Simulation summary

[HSE06] Cs2AgAuF6 in I4/mmm, tetragonal: conduction-band effective mass = 1.75 mₑ
[HSE06] Zr5Zn4Ga in P4/mmm, tetragonal, (110) surface, d_slab = 6.5 Å: D(E) averaged from about 0.2 eV below to about 0.2 eV above E_F = 0.797 states/eV per atom